Simulation summary

Calculations on the reaction P-O + H2O → P-OH + H-O of one molecule with one P-O bond in amorphous Si28B6P4O75 (BPSG, 3 B : 2 P : 14 Si) (precursor complex for attack on P bonded to 4 O at one representative 1.56 Å bond, leaving O bonded to 1 P and 1 Si, 151° bond angle at that O) with r2SCAN+rVV10 (remark: the glass is a bond-switching model; other bonds change too) yield a net charge on the attacked P by Bader partitioning of 3.79 e, a Bader charge of the leaving oxygen of -1.60 e, a partial charge (Bader) on the molecule's O of -1.41 e and a q_Bader(transferred H) of 0.70 e.
With r2SCAN+rVV10, we obtain for the reaction P=O + HF → P(F)-OH of one molecule with one P=O bond in phosphosilicate glass with one P to eight Si (modelled as Si32P4O74) (at one 1.45 Å bond picked for a low product, with the attacked P bonded to 4 O, and the double bond's O to 1 P, before the molecule comes) (remark: the glass is a bond-switching model) a net charge on the attacked P by Bader partitioning of 3.76 e and a Bader charge on the O atom of the double bond of -1.46 e.